r2SCAN run on UPd2Ge2 in I4/mmm, (001) surface, ending in Ge over 2 Pd finished: E_vac − E_F = 4.40 eV
r2SCAN+rVV10 run on monoclinic Ba₃Al₂Se₆ in No. 15, (111̄) facet, outermost layer Se, subsurface Ba finished: mean in-plane tensile surface stress = 0.3 N/m
HSE06 run on orthorhombic BaTi₂O₅ in No. 62, substitutional Cl on the O site (Cl_O), site 4c at 0.1 0.25 0.92 (remark: further charges may be stable) finished: (+1/0) CTL above the VBM = 3.94 eV, (+1/0) CTL below the CBM = 0.60 eV
HSE06 run on Na3SbO4 in P2/c, (010) surface, ending in Na over Na and 2 O, from the bulk band edges finished: valence band maximum below the vacuum level = 5.79 eV